Simulation summary

Calculations on an In atom (neighbours O at 2.12, 2.17, 2.20, 2.24, 2.26 and 2.34 Å; nearest metal Zn at 3.09 Å; 5.13 Å from the defect) at an O vacancy (charge +1; the missing O was bonded to 3 In; nearest metals In at 2.1 Å, In at 2.5 Å, In at 2.6 Å, In at 3.1 Å and In at 3.3 Å) in amorphous indium-zinc oxide (5:1 In:Zn) with r2SCAN meta-GGA (remark: not checked against measurements; a learned potential made the glass; it may ionize in a larger cell; this method's Ga and In couplings were 30 to 70% too small in two measured radicals; the isotropic part lacks core polarization; this form is never the stable one in HSE06) yield an a$_{iso}$(¹¹⁵In) of 273 MHz, a ¹¹⁵In HFCC (smallest-magnitude principal component) of 271 MHz, an intermediate-magnitude principal value of the ¹¹⁵In hyperfine tensor of 271 MHz and a principal ¹¹⁵In hyperfine coupling constant of greatest magnitude of 279 MHz.
With LAK on r2SCAN geometries, we obtain for an In atom (neighbours O at 2.07, 2.15, 2.15, 2.20, 2.23 and 2.31 Å; nearest metal Ga at 2.99 Å; 4.33 Å from the defect) at interstitial H (charge 0; as H on metal; nearest metals Zn at 1.7 Å, Zn at 1.9 Å, In at 2.7 Å, Ga at 2.9 Å and Ga at 3.1 Å) in a-InGaZnO$_{4}$ (cooling rate 270 K/ps) (remark: a learned potential made the glass; the structure isn't a minimum in HSE06; the isotropic part lacks core polarization; this form is never the stable one in HSE06) an a$_{iso}$(¹¹⁵In) of -21.0 MHz, a ¹¹⁵In HFCC (smallest-magnitude principal component) of -17.8 MHz, an intermediate-magnitude principal value of the ¹¹⁵In hyperfine tensor of -22.3 MHz and a principal ¹¹⁵In hyperfine coupling constant of greatest magnitude of -23.0 MHz.
With HSE06 on r2SCAN geometries, we obtain for an In atom (neighbours O at 2.04, 2.19, 2.20 and 2.26 Å; nearest metal Ga at 3.02 Å; 2.04 Å from the defect) at an O vacancy (charge +1; the missing O was bonded to 2 In and 1 Ga; nearest metals Ga at 1.8 Å, In at 2.0 Å, In at 2.9 Å, In at 3.3 Å and Zn at 3.3 Å) in amorphous In-Ga-Zn oxide (In:Ga:Zn = 3:1:1) (remark: not checked against measurements; a learned potential made the glass; this method's Ga and In couplings were 30 to 70% too small in two measured radicals; the isotropic part lacks core polarization; this form is never the stable one in HSE06) an a$_{iso}$(¹¹⁵In) of 2191 MHz, a ¹¹⁵In HFCC (smallest-magnitude principal component) of 2136 MHz, an intermediate-magnitude principal value of the ¹¹⁵In hyperfine tensor of 2137 MHz and a principal ¹¹⁵In hyperfine coupling constant of greatest magnitude of 2301 MHz.
With r2SCAN meta-GGA, we obtain for an In atom (neighbours O at 2.03, 2.06, 2.10 and 2.14 Å; nearest metal Ga at 3.41 Å; 4.33 Å from the defect) at an O vacancy (charge +1; the missing O was bonded to 4 In; nearest metals In at 1.8 Å, In at 2.1 Å, In at 2.2 Å, In at 2.6 Å and In at 3.6 Å) in amorphous In-Ga-Zn oxide (In:Ga:Zn = 4:1:1) (remark: not checked against measurements; a learned potential made the glass; this method's Ga and In couplings were 30 to 70% too small in two measured radicals; the isotropic part lacks core polarization; this form is never the stable one in HSE06) an a$_{iso}$(¹¹⁵In) of 76.8 MHz, a ¹¹⁵In HFCC (smallest-magnitude principal component) of 75.1 MHz, an intermediate-magnitude principal value of the ¹¹⁵In hyperfine tensor of 75.2 MHz and a principal ¹¹⁵In hyperfine coupling constant of greatest magnitude of 80.2 MHz.
Calculations on an In atom (neighbours O at 2.05, 2.07, 2.08, 2.21 and 2.23 Å; nearest metal In at 2.94 Å; 4.87 Å from the defect) at an O vacancy holding two H (charge +1; as H2; the missing O was bonded to 1 In and 2 Ga; nearest metals Ga at 1.8 Å, In at 2.1 Å, Ga at 3.0 Å, Ga at 3.0 Å and Ga at 3.2 Å) in amorphous In-Ga oxide (In:Ga = 1:1) with HSE06 on r2SCAN geometries (remark: not checked against measurements; a learned potential made the glass; it may ionize in a larger cell; this method's Ga and In couplings were 30 to 70% too small in two measured radicals; the isotropic part lacks core polarization; this form is never the stable one in HSE06) yield an a$_{iso}$(¹¹⁵In) of 151 MHz, a ¹¹⁵In HFCC (smallest-magnitude principal component) of 148 MHz, an intermediate-magnitude principal value of the ¹¹⁵In hyperfine tensor of 148 MHz and a principal ¹¹⁵In hyperfine coupling constant of greatest magnitude of 156 MHz.
With HSE06 on r2SCAN geometries, we obtain for an In atom (neighbours O at 2.12, 2.15, 2.18 and 2.22 Å; nearest metal Zn at 3.06 Å; 1.7 Å from the defect) with the most spin in its sphere at an O vacancy (charge +1; the missing O was bonded to 2 In and 2 Zn; nearest metals In at 1.7 Å, Zn at 2.0 Å, Zn at 2.3 Å, Ga at 3.0 Å and In at 3.1 Å) in amorphous oxide with a metal composition of In:Ga:Zn = 1:1:4 (remark: not checked against measurements; a learned potential made the glass; this method's Ga and In couplings were 30 to 70% too small in two measured radicals; the isotropic part lacks core polarization; this form is never the stable one in HSE06) an a$_{iso}$(¹¹⁵In) of 2600 MHz, a ¹¹⁵In HFCC (smallest-magnitude principal component) of 2516 MHz, an intermediate-magnitude principal value of the ¹¹⁵In hyperfine tensor of 2521 MHz and a principal ¹¹⁵In hyperfine coupling constant of greatest magnitude of 2763 MHz.
With r2SCAN meta-GGA, we obtain for an In atom (neighbours O at 2.06, 2.09, 2.11, 2.11 and 2.29 Å; nearest metal Zn at 3.10 Å; 2.42 Å from the defect) at an O vacancy (charge +1; the missing O was bonded to 3 In; nearest metals In at 2.2 Å, In at 2.2 Å, In at 2.4 Å, Zn at 3.2 Å and Zn at 3.4 Å) in amorphous indium-zinc oxide (1:1 In:Zn) (remark: not checked against measurements; a learned potential made the glass; it may ionize in a larger cell; this method's Ga and In couplings were 30 to 70% too small in two measured radicals; the isotropic part lacks core polarization; this form is never the stable one in HSE06) an a$_{iso}$(¹¹⁵In) of 156 MHz, a ¹¹⁵In HFCC (smallest-magnitude principal component) of 150 MHz, an intermediate-magnitude principal value of the ¹¹⁵In hyperfine tensor of 151 MHz and a principal ¹¹⁵In hyperfine coupling constant of greatest magnitude of 167 MHz.
Calculations on an In atom (neighbours O at 2.06, 2.11, 2.18, 2.26, 2.31 and 2.57 Å; nearest metal In at 3.08 Å; 4.98 Å from the defect) at an O vacancy (charge +1; the missing O was bonded to 1 In and 2 Ga; nearest metals Ga at 1.7 Å, Ga at 2.2 Å, In at 2.2 Å, In at 3.2 Å and Ga at 3.2 Å) in amorphous indium-gallium oxide (3:1 In:Ga) with LAK on r2SCAN geometries (remark: not checked against measurements; a learned potential made the glass; the isotropic part lacks core polarization; this form is never the stable one in HSE06) yield an a$_{iso}$(¹¹⁵In) of 93.0 MHz, a ¹¹⁵In HFCC (smallest-magnitude principal component) of 91.0 MHz, an intermediate-magnitude principal value of the ¹¹⁵In hyperfine tensor of 91.0 MHz and a principal ¹¹⁵In hyperfine coupling constant of greatest magnitude of 98.0 MHz.
With LAK on r2SCAN geometries, we obtain for an In atom (neighbours O at 2.14, 2.16, 2.19 and 2.20 Å; H at 1.95 Å; nearest metal Zn at 2.86 Å; 1.84 Å from the defect) with the most spin in its sphere at an O vacancy holding one H (charge 0; as H on metal; the missing O was bonded to 3 In and 1 Zn; nearest metals In at 1.8 Å, Zn at 2.1 Å, In at 2.2 Å, In at 2.4 Å and Ga at 3.3 Å) in amorphous oxide with a metal composition of In:Ga:Zn = 2:1:1 (remark: not checked against measurements; a learned potential made the glass; it may ionize in a larger cell; the isotropic part lacks core polarization; this form is never the stable one in HSE06) an a$_{iso}$(¹¹⁵In) of 1677 MHz, a ¹¹⁵In HFCC (smallest-magnitude principal component) of 1592 MHz, an intermediate-magnitude principal value of the ¹¹⁵In hyperfine tensor of 1600 MHz and a principal ¹¹⁵In hyperfine coupling constant of greatest magnitude of 1839 MHz.
With LAK on r2SCAN geometries, we obtain for an In atom (neighbours O at 2.07, 2.11 and 2.17 Å; nearest metal Zn at 2.95 Å; 1.64 Å from the defect) with the most spin in its sphere at an O vacancy (charge +1; the missing O was bonded to 1 In, 1 Ga and 2 Zn; nearest metals In at 1.6 Å, Zn at 2.3 Å, Zn at 2.5 Å, Ga at 2.7 Å and Zn at 3.5 Å) in amorphous oxide with a metal composition of In:Ga:Zn = 1:1:2 (remark: not checked against measurements; a learned potential made the glass; the isotropic part lacks core polarization; this form is never the stable one in HSE06) an a$_{iso}$(¹¹⁵In) of 5407 MHz, a ¹¹⁵In HFCC (smallest-magnitude principal component) of 5290 MHz, an intermediate-magnitude principal value of the ¹¹⁵In hyperfine tensor of 5293 MHz and a principal ¹¹⁵In hyperfine coupling constant of greatest magnitude of 5638 MHz.
With LAK on r2SCAN geometries, we obtain for an In atom (neighbours O at 2.08, 2.15, 2.18, 2.24, 2.27 and 2.28 Å; nearest metal Ga at 3.01 Å; 4.54 Å from the defect) at an O vacancy (charge +1; the missing O was bonded to 1 Ga and 3 Zn; nearest metals Zn at 2.1 Å, Zn at 2.2 Å, Zn at 2.5 Å, Ga at 2.5 Å and Ga at 3.1 Å) in amorphous oxide with a metal composition of In:Ga:Zn = 1:3:6 (remark: not checked against measurements; a learned potential made the glass; the isotropic part lacks core polarization; this form is never the stable one in HSE06) an a$_{iso}$(¹¹⁵In) of -14.4 MHz, a ¹¹⁵In HFCC (smallest-magnitude principal component) of -13.1 MHz, an intermediate-magnitude principal value of the ¹¹⁵In hyperfine tensor of -14.4 MHz and a principal ¹¹⁵In hyperfine coupling constant of greatest magnitude of -15.7 MHz.
With HSE06 on r2SCAN geometries, we obtain for an In atom (neighbours O at 2.13, 2.13, 2.14, 2.17 and 2.22 Å; nearest metal In at 3.19 Å; 2.17 Å from the defect) at an O vacancy (charge +1; the missing O was bonded to 3 In; nearest metals In at 1.9 Å, In at 2.1 Å, In at 2.2 Å, Zn at 3.5 Å and Zn at 3.6 Å) in amorphous In-Zn oxide (In:Zn = 2:1) (remark: not checked against measurements; a learned potential made the glass; the structure isn't a minimum in HSE06; it may ionize in a larger cell; this method's Ga and In couplings were 30 to 70% too small in two measured radicals; the isotropic part lacks core polarization; this form is never the stable one in HSE06) an a$_{iso}$(¹¹⁵In) of 318 MHz, a ¹¹⁵In HFCC (smallest-magnitude principal component) of 304 MHz, an intermediate-magnitude principal value of the ¹¹⁵In hyperfine tensor of 307 MHz and a principal ¹¹⁵In hyperfine coupling constant of greatest magnitude of 343 MHz.
Calculations on an In atom (neighbours O at 2.06, 2.09, 2.13, 2.19 and 2.34 Å; nearest metal Zn at 3.13 Å; 4.54 Å from the defect) at an O vacancy (charge +1; the missing O was bonded to 2 In and 2 Zn; nearest metals Zn at 2.0 Å, Zn at 2.0 Å, In at 2.5 Å, In at 2.7 Å and Zn at 2.8 Å) in amorphous oxide with a metal composition of In:Ga:Zn = 5:1:3 with HSE06 on r2SCAN geometries (remark: not checked against measurements; a learned potential made the glass; it may ionize in a larger cell; this method's Ga and In couplings were 30 to 70% too small in two measured radicals; the isotropic part lacks core polarization; this form is never the stable one in HSE06) yield an a$_{iso}$(¹¹⁵In) of 117 MHz, a ¹¹⁵In HFCC (smallest-magnitude principal component) of 115 MHz, an intermediate-magnitude principal value of the ¹¹⁵In hyperfine tensor of 116 MHz and a principal ¹¹⁵In hyperfine coupling constant of greatest magnitude of 120 MHz.
With LAK on r2SCAN geometries, we obtain for an In atom (neighbours O at 2.10, 2.12, 2.13, 2.19 and 2.21 Å; nearest metal Zn at 2.97 Å; 4.06 Å from the defect) at an O vacancy (charge +1; the missing O was bonded to 1 In, 1 Ga and 2 Zn; nearest metals Ga at 1.9 Å, In at 2.0 Å, Zn at 2.0 Å, Zn at 2.8 Å and Zn at 2.9 Å) in amorphous oxide with a metal composition of In:Ga:Zn = 5:1:6 (remark: not checked against measurements; a learned potential made the glass; it may ionize in a larger cell; the isotropic part lacks core polarization; this form is never the stable one in HSE06) an a$_{iso}$(¹¹⁵In) of 77.0 MHz, a ¹¹⁵In HFCC (smallest-magnitude principal component) of 75.0 MHz, an intermediate-magnitude principal value of the ¹¹⁵In hyperfine tensor of 75.0 MHz and a principal ¹¹⁵In hyperfine coupling constant of greatest magnitude of 80.0 MHz.